First-principles data

Cu2MgSnTe4 [I-42m], (110) surface, ending in Cu2Te2 over MgSnTe2, from the bulk band edges; HSE06; electron affinity 4.81 eV
(010)-oriented BaPd2S4 surface [P2_1/m, monoclinic], terminated by half a plane of PdS2, with BaPdS2 beneath, from the bulk band edges; HSE06; electron affinity 4.49 eV
(010)-oriented GaS2 surface [P-1, triclinic], S-terminated, with S and 2 Ga beneath, from the bulk band edges; r2SCAN+rVV10; electron affinity 3.97 eV
(110)-oriented Zn3BeSe4 surface [I-42m, tetragonal], ZnBeSe2-terminated, with Se beneath, from the bulk band edges; r2SCAN; electron affinity 3.58 eV
(010)-oriented ZnBe2Te3 surface [Cc, monoclinic], ZnBeTe-terminated, with Te beneath, from the bulk band edges; HSE06; electron affinity 2.87 eV
(001)-oriented Sr2TmTaO6 surface [P2_1/c, monoclinic], O-terminated, with 2 Sr beneath, from the bulk band edges; r2SCAN (remark: 4f levels left out); electron affinity 0.07 eV
(001)-oriented GeAsSe surface [Pnna, orthorhombic], terminated by 2 Se, with 2 As beneath, from the bulk band edges; r2SCAN+rVV10; electron affinity 4.02 eV
(112)-oriented Cs3YF6 surface [I4/mmm, tetragonal], F-terminated, with 2 F beneath, from the bulk band edges; r2SCAN; electron affinity 1.25 eV
(010)-oriented α-gadolinium metaborate surface, terminated by 2 B, with 2 O beneath, from the bulk band edges; HSE06; electron affinity 1.12 eV
(100)-oriented Y2HfO5 surface [Cmcm, orthorhombic], Y2HfO5-terminated, with Y2HfO5 beneath, from the bulk band edges; HSE06; electron affinity 0.52 eV
(001)-oriented CuCrZrS4 surface [Imma, orthorhombic], terminated by 2 S, with 2 Zr beneath, from the bulk band edges; HSE06; electron affinity 4.96 eV
SrGe(PO4)2 [C2/m], (100) surface, ending in O over O and P, from the bulk band edges; r2SCAN; electron affinity 4.28 eV